When SrLa2Zn9 (space group R-3m) is calculated with DFT (r2SCAN), the field gradient Vzz (Sr) is 3.85 ×10²¹ V/m², the field gradient's asymmetry (Sr) is 0.00, the quadrupole coupling size (Sr) is 28.4 MHz, the highest NQR line (Sr) is 4.73 MHz, the field gradient Vzz (La) is -6.29 ×10²¹ V/m² and the field gradient's asymmetry (La) is 0.00.

When LaNiSi (space group P6$_{3}$/mmc, hexagonal) is calculated with DFT (r2SCAN), the field gradient Vzz (La) is -12.8 ×10²¹ V/m², the field gradient's asymmetry (La) is 0.00, the quadrupole coupling size (La) is 63.7 MHz, the highest NQR line (La) is 13.7 MHz, the field gradient Vzz (Ni) is 2.83 ×10²¹ V/m² and the field gradient's asymmetry (Ni) is 0.00.

We ran DFT (r2SCAN) on LaTi$_{2}$Pt$_{2}$ (space group I4/mmm, tetragonal) and found that its field gradient Vzz (La) is 7.51 ×10²¹ V/m², its field gradient's asymmetry (La) is 0.00, its quadrupole coupling size (La) is 37.4 MHz, its highest NQR line (La) is 8.02 MHz, its field gradient Vzz (Ti) is 2.64 ×10²¹ V/m² and its field gradient's asymmetry (Ti) is 0.00.

When Li$_{2}$PtP (space group R3m, rhombohedral) is calculated with DFT (r2SCAN), the field gradient Vzz (P) is -0.39 ×10²¹ V/m² and the field gradient's asymmetry (P) is 0.00.